According to PBEsol+D3, triclinic Au2Al2Se3S (P1, #1) (remark: doubtful: it includes the strain energy of another functional's geometry) has an AuAlS2–AuAlSe2 mixing energy (C2/c endmembers as reference) of 6.387 meV/atom.

At the DFT-HSE06 level, triclinic Au2Al2SeS3 (P1, #1) (remark: doubtful: it includes the strain energy of another functional's geometry) shows an AuAlS2–AuAlSe2 mixing energy (C2/c endmembers as reference) of 8.652 meV/atom.